Simulation summary

With transition-state theory on r2SCAN-D4//PBE0-D3(BJ), we obtain for the gas-phase reaction Sc(iBu)3 → ScH(iBu)2 + Me2C=CH2 (remark: not checked against measurements; the saddle lies below the separated products) a log10 of the high-pressure-limit rate constant in s⁻¹ at 200 °C of 6.2, a log10 of the high-pressure-limit rate constant in s⁻¹ at 300 °C of 7.5 and a log10 of the high-pressure-limit rate constant in s⁻¹ at 400 °C of 8.3.

With transition-state theory on ωB97M-V//PBE0-D3(BJ), we obtain for the gas-phase reaction GaH2(OH) → GaH + H2O (remark: not checked against measurements) a log10 of the high-pressure-limit rate constant in s⁻¹ at 200 °C of -13.2, a log10 of the high-pressure-limit rate constant in s⁻¹ at 300 °C of -8.5 and a log10 of the high-pressure-limit rate constant in s⁻¹ at 400 °C of -5.1.